Calculated properties

compound & space group & functional & remark & ΔE$_{f}$ [eV per atom] \\
\hline
trigonal HfSeTe & P3m1, No. 156 & PET-OMat-S (machine-learned potential) & doubtful: it includes the strain energy of another functional's geometry & -1.06 \\
trigonal BeAl$_{2}$Ni$_{3}$ & P$\bar{3}$m1, No. 164 & GGA-PBE & - & -0.55 \\
orthorhombic MgZr$_{2}$TiBi$_{2}$ & Immm, No. 71 & PET-OMat-S (machine-learned potential) & - & -0.14 \\
tetragonal La$_{2}$Bi & I4/mmm, No. 139 & AM05 & - & -0.75 \\